1. MoMnCo₂ intermetallic in P4/mmm, #123, neutral vacancy on the Mn sublattice, 32-atom cell: DFT (r2SCAN) (remark: doubtful) mean outward shift of the defect site's first shell of neighbours -0.032 Å, largest shift of a host atom 0.042 Å
2. AuAgIn intermetallic in P3m1, #156, Pb replacing In (site 4 of 4), 1 in 16: TM (remark: doubtful: it includes the strain energy of another functional's geometry) substitution energy 0.80 eV
3. Ti₄GaGeN₂(112̄0) surface in P6̄m2, #187, 4.5 Å film: hybrid DFT (HSE06) density of states within about 0.2 eV of the Fermi level 0.492 states/eV per atom
4. Cr₃Rh₄ intermetallic in I4/mmm, #139: DFT (PBEsol) volume 12.6 Å³/atom
5. Mo₁₀Si₅P in C2, #5, neutral Mo on the Si site (next to 10 Mo), 32-atom cell: DFT (LDA) density of states within about 0.4 eV of the Fermi level 0.685 states/eV per atom
6. Ge₄SSe₃ in Cmc2₁, #36, two-dimensional (2D) nanosheet, 2 layers: hybrid DFT (HSE06) (remark: doubtful) ionization energy 5.00 eV
7. Ga₆AsP₄Sb in P1, #1: DFT (r2SCAN) hole mass (harmonic mean over directions) 0.197 m_e, energy of mixing from Ga6P5Sb and Ga6As5Sb in the Cm structure -0.349 meV/atom
8. MgIrZn intermetallic in I4mm, #107, (1 1 0)-oriented surface, 8.9 Å film: hybrid DFT (HSE06) (remark: doubtful: it includes the strain energy of another functional's geometry) surface energy 1.66 J/m2
9. indium tantalum niobium oxide In₄TaNb₃O₁₆ in C2, #5: DFT (r2SCAN) theoretical band gap 3.54 eV
10. FePt3Ni4 in Immm, (010) surface, 7.5 Å film: r2SCAN+rVV10 density of states within about 0.2 eV of the Fermi level 0.910 states/eV per atom, spin polarisation near the Fermi level -66.32 %, largest spin moment on one atom 3.516 μB
11. Cs₂KHSe₂O₈ in C2/m, #12: hybrid DFT (HSE06) density 3.660 g/cm³, mean distance to the nearest neighbour 1.835 Å, lattice constant a 11.13 Å, lattice constant b 6.144 Å, lattice constant c 8.756 Å, β of the conventional cell 116.3 °
12. nevskite (BiSe) in P-3m1, V substituting for Bi (site 1 of 3), 1 in 18: HSE06+D3(BJ) (remark: doubtful: the moment doesn't fit the electron count, so bands are partly filled on this k-mesh) theoretical gap between filled and empty levels 0.000 eV, net spin moment of the cell 2.5 μB, largest spin moment on one atom 2.558 μB